Simulation summary

r²SCAN predicts that VTaLa$_2$O$_6$ (P2$_1$/c) has a calculated density of 7.79 g/cm3, an energy relative to the most stable decomposition products of 68 meV atom⁻¹ and a cohesive energy of the solid of 6.99 eV atom⁻¹. r²SCAN gives NiMgLa$_2$O$_6$ (R$\bar{3}$) a volume of 11 Å³ per atom. r²SCAN gives CoErSi (P4/nmm) a calculated density of 8.30 g/cm3 and a DOS(E$_F$) of 0.438 per eV per atom. r²SCAN predicts that Ta$_3$Sm$_2$NdO$_{12}$ (C2/c) (remark: without LO-TO splitting) has a highest optical phonon frequency at Γ of 819 cm⁻¹. DD-r²SCANH with spin-orbit coupling predicts that PbBi4Si5O18 (Pm) has a calculated electronic band gap of 4.4 eV. r²SCAN with the RPA's correction predicts that a neutral oxygen monovacancy in IrTi$_2$O$_6$ (P4$_2$/mnm) has a RPA-corrected E$_f$(V_O) of 2.99 eV. r²SCAN+rVV10 predicts that Sn$_2$SbTe (R3m) has a calculated density of 6.14 g/cm3, a cohesive energy of the solid of 3.18 eV atom⁻¹ and a DOS(E$_F$) of 0.05 per eV per atom. r²SCAN+rVV10 gives a (120) slab of wurtz-stannite CdAg$_2$GeS$_4$ (remark: perhaps lowered by a distortion) a specific surface energy of 0.4 J/m2. HSE predicts that aragonite-type LaBO$_3$ has a calculated E$_g$^dir of 6.72 eV. the study of a defect in HSE06 (with r²SCAN's lattice and size correction) gives a nitrogen monovacancy in SnGa$_2$ZnN$_4$ (Pmn2$_1$) a distance of the deepest anion-vacancy transition level from the closest band edge in HSE06 of 0.12 eV. r²SCAN predicts that Rb2ZrTe3O12 (R-3m) has a net magnetic moment μ of 0.0 μB/atom. r²SCAN gives BaOs2B2 (I4/mmm) (face: (0 0 1)) a surface energy weighted by Wulff facet area fractions of 1.33 J/m2, a percentage area of the main crystallographic form in the equilibrium habit of 42 %, a flatness of the crystal's equilibrium form of 2.11, a degree of elongation of the equilibrium particle shape of 1, a sphericity of the Wulff shape of 0.86 and a formation energy ΔE$_f$ for a 5 nm crystallite of -0.051 eV atom⁻¹. r²SCAN gives the (01-12) surface of Co3Be2Al (P-3m1) (no spin) a vacuum work function of 4.4 eV. HSE gives ZnNa$_2$GeTe$_4$ (I$\bar{4}$) a calculated E$_g$^dir of 2.03 eV and a calculated band gap with SOC of 1.62 eV. r²SCAN gives Ca$_4$Si$_3$B$_{21}$ (Cmmm) a volume of 11 Å³ per atom. GGA-PBEsol gives NiCa$_2$Si$_3$ (Pmmn) a formation energy of -0.6 eV atom⁻¹. r²SCAN gives OsSeS (P2$_1$3) a volume of 16 Å³ per atom. r²SCAN gives NiY$_3$Sb$_3$ (P$\bar{3}$m1) a calculated electronic band gap of 0.0 eV. r²SCAN predicts that TiSiS (Pnma) has a net magnetic moment μ of 0.0 μB/atom. r²SCAN (on a learned potential's structures, which DFT didn't relax again where its forces were small, with any size correction from that potential's own relaxations) gives orthorhombic MoO4P (Cmcm) (ion: Cu, by: interstitial, directions: 1) a copper interstitial migration energy along the most favorable pathway of 2.01 eV. r²SCAN predicts that Sn$_2$TiO$_4$ (P4$_2$/mbc) (face: (0 0 1)) has a {001} Wulff area fraction of 0.0 %. HSE predicts that Bi$_3$Na$_3$Se$_4$S$_2$ (P$\bar{3}$m1) has a calculated electronic band gap of 1.4 eV. r²SCAN gives the (001) surface of YInTiO5 (Pnma) a specific surface energy of 1.1 J/m2. r²SCAN gives LuZn3As3 (P-3m1) a formation energy of -0.6 eV atom⁻¹.